DFT results

formula, space group, system, functional, result
C₁₀H₉N₃, P-1, under 1 GPa, HSE06+D3, maximum distance from N to its first-shell neighbors 1.450 Å; relative volume variation -7.269 %
Hf₂Mn₂Si₄VZr, Cm, "+2.4% uniaxial deformation along [010], cell otherwise fixed", DFT (r2SCAN), mean nearest-neighbour distance 2.449 Å; d_min(Mn–first shell) 2.243 Å; maximum distance from Mn to its first-shell neighbors 2.398 Å